crystal & case & theory & remark & log10 k_f (k_f in s⁻¹, ZPE-corrected) at 125 °C & log10 k_f (k_f in s⁻¹, ZPE-corrected) at 400 °C \\
\hline
V_O defect in the interface region of a-Al₂O₃ on a-In₃GaZn₂O₈ & 5.1 Å into the amorphous Al2O3 from interface 2, total charge +2, reaction: H in the O vacancy + H on a nearby anion → the vacancy + H2 & r2SCAN + transition-state theory with a kT/h prefactor & one path at one site in one model; the H2 is bound to the site; an end point may not be fully relaxed; not checked against measurements & 2.8 & 7.1 \\